Calculated properties

## ZrNi3Zn2 in P-3m1, (10-10) surface, 3.6 Å film
HSE06 results
work function: 3.3 eV

## B1 Pd2(110) surface in Pnnm, 10.4 Å film
vdW-DF results
work function: 4.3 eV

## Ag2 S8 Ti1 Y2 Zr1 in C2/m
vdW-DF results
electron effective mass: 0.39 electron masses

## La3Se2S in P-3m1, neutral La vacancy (next to 3 S and 3 Se), 24-atom cell
r2SCAN results
density of states within about 0.4 eV of the Fermi level: 0.509 states/eV per atom

## Cd2 S1 Te1(010) surface in Pmc21, 22.5 Å film
HISS+SOC results
theoretical band gap: 1.7 eV

## Ca1 O4 Y2 in Cmcm, Sr substitutional on Y (Sr_Y), 1 in 8
r2SCAN+D3(BJ) results
net spin moment of the cell: 1 μB
largest spin moment on one atom: 0.486 μB

## B1 P1 Se4(100) surface in I-4, 11.2 Å film
r2SCAN results
theoretical smallest direct gap: 1.474 eV

## Ca1 Rh4 Sn2 Y1(11-20) surface in P-6m2, 6.7 Å film
HSE06 results
theoretical band gap: 0.0 eV

## Pd3Ag4 in Immm
PET-OMat-S (machine-learned potential) results
volume: 17 Å³ per atom

## LaPd in P21/m
HSE06 results
volume: 26 Å³ per atom

## N1 Zn1 Zr2(100) surface in Cmcm, 4.9 Å film
PBEsol results
work function: 3.4 eV

## Ag1 La2 Sr1(110) surface in P4mm, 10.6 Å film
HSE03 results
density of states within about 0.2 eV of the Fermi level: 0.999 states/eV per atom

## Zr4MoW3Si4 in C2/m
PBEsol results
formation energy: -0.6 eV per atom

## PbBiO2F in P21/m, Sn substituting for Pb, 1 in 6
LDA results
remark: doubtful: it includes the strain energy of another functional's geometry
substitution energy: -0.3 eV

## Fe2 Mn2 Ni5 Pt4 in Cm
PET-OMat-S (machine-learned potential) results
bulk modulus: 173 GPa

## MgCu2GeSe4 in I-42m, (100) surface, 8.6 Å film
r2SCAN results
surface energy: 0.9 J/m²

## Ag1 Al1 S1 Se1 in I212121, Ga substitutional on Al (Ga_Al), 1 in 8
vdW-DF-cx results
remark: doubtful: it includes the strain energy of another functional's geometry
substitution energy: 0.9 eV

## monazite-type LaVO4, Lu substitutional on vanadium (Lu_V), 1 in 4
HSE06 results
mean distance from the doped site to its 4 nearest neighbours: 2.165 Å
change in volume per atom: 6.692 %

## Al1 H1 Rb1 Sb1(11-20) surface in R3m, 13.1 Å film
LDA results
remark: doubtful: it includes the strain energy of another functional's geometry
surface energy: 0.4 J/m²

## Sr4 Te5 Y1 in I4/m
PBEsol results
volume: 34 Å³ per atom

## Co3 Ru1(11-20) surface in P-6m2, 6.4 Å film
HSE06 results
magnetic moment: 1.8 μB per atom

## Ba2 Ir1 O4 in P4/mmm, neutral Ba vacancy (V_Ba), 28-atom cell, from the pure elements
r2SCAN results
remark: not the ground state; doubtful
formation energy: 6.6 eV

## Ag1 Sn4 in Ccce
r2SCAN results
formation energy: 0.1 eV per atom

## YAu2 in I4/mmm, (001) surface, 17.9 Å film
vdW-DF3-opt2 results
work function: 4.9 eV